Simulation summary

RPBE on rescaled rev-vdW-DF2 geometries run on Si-terminated TaSi2(10-12) with one Ta atom 1.2 Å below the surface replaced by Mo (remark: the same calculation in rev-vdW-DF2 missed its lab check on pure metals) finished: substitutional formation energy E_form (Mo supplied by solid molybdenum, Ta removed to solid tantalum) = 0.11 eV, energy of segregation from the corresponding site 4.2 Å deep to this site (negative if favorable) = -0.05 eV
rev-vdW-DF2 run on dissociation step *AlH(CH3) → *AlH + *CH3 on the (110) facet of NiAl terminated by both Al and Ni finished: Al-C separation at the saddle point for the dissociating bond = 2.99 angstrom, imaginary frequency of the transition state (magnitude, rigid slab) = 92 1/cm, net charge on the adsorbate at the saddle point (Bader partitioning) = 0.17 e, E_ZPE(TS) − E_ZPE(IS) = -0.04 eV
r2SCAN with semicore states run on amorphous InGaZnO4 of low density (5.53 g/cm³), In atom (bonded to 5 O at 2.05 to 2.30 Å), defect-free, quenched sample 6 (remark: such values missed their lab check, which had only other elements; a learned potential made the glass) finished: ¹¹⁵In quadrupolar coupling constant C_Q = 196 MHz
rev-vdW-DF2 run on atomic Rh adsorbed on Rh(111) precovered with 3.0 PF3 per nm², 1.01 nm² cell finished: shortest Rh_ads–Rh_surf distance = 2.43 angstrom
HSE06 on r2SCAN+rVV10 geometries run on P21/c monoclinic phase of Hf0.5Zr0.5O2 with Sc dopants at 6.25% of cation sites and charge-neutralizing O vacancies at 1.56% of sites, lattice-matched to the polar phase's (001) plane under -3% biaxial strain, own minimum-energy orientation, cation disorder from a single Hf15Zr15Sc2O63 SQS (remark: not checked against measurements) finished: HOMO offset relative to the polar Pca2_1 film, with levels aligned at the anions = -0.18 eV, conduction band minimum relative to that of the polar Pca21 film (aligned at the anions) = 0.00 eV
r2SCAN run on stack of SiO2 on relaxed Si0.5Ge0.5(001), interface number 1 (remark: one small model of the interface; the alloy is an ordered stand-in; the same calculation in HSE06 missed its lab check) finished: valence band discontinuity, E_v(Si0.5Ge0.5) − E_v(amorphous SiO2) = 3.65 eV, conduction band edge offset between Si0.5Ge0.5 and amorphous SiO2 (positive when the Si0.5Ge0.5 edge is lower) = 2.11 eV
PBEsol ΔSCF on r2SCAN+rVV10 geometries run on pristine CoSi2(111) terminated by a complete Si–Co–Si triple layer, surface Co atom (bonded to 7 Si, and to Si of the adsorbate; 0.4 Å below the adsorbate-free surface's top heavy atom) beside intact adsorbed SiH2(NMe2)2, surface coverage 0.91 nm⁻² (remark: its lab check passed, but had no case like this; partly dissociated, with a bond stretched by over 18%; its calibration, in a metal, may not carry over) finished: Co 2p3/2 BE (vs. E_F, one-point calibration to experiment) = 778.68 eV
transition-state theory on ωB97M-V//r2SCAN+rVV10 run on amorphous SiO2 with 4.1×10¹⁴ OH/cm², reaction O-H* + SiH3(NSi2H6) → O-SiH3* + disilazane, supercell area 1.45 nm², p_gas = 10 Pa (remark: r2SCAN+rVV10 missed its lab check on sticking probabilities; one patch of a glass that a learned potential made; the slab has a lower form) finished: activation energy of the reaction from the adsorbed state, from the local Arrhenius slope at 250 °C = 0.62 eV, decadic logarithm of the rate coefficient in s⁻¹ for reaction out of the adsorbed state at 250 °C = 5.1, common logarithm of the rate coefficient for the reverse process (per second) at 250 °C = 1.1, log10 of the reaction probability per impingement at T = 250 °C = -5.9